Simulation summary

We ran PBEsol+DMFT on Al-site Pt in D03-ordered triiron aluminide (sublattice concentration 1/8) and found that its max. long-lived d moment (PM state) is 2.203 μB and its largest instantaneous d-shell moment m_inst is 2.541 μB.
We ran PBEsol+DMFT on a neutral Hf vacancy (site 1 of 3) in Hf3VC2As2 [P3m1] (32-atom cell) and found that its max. long-lived d moment (PM state) is 0.423 μB and its largest instantaneous d-shell moment m_inst is 1.833 μB.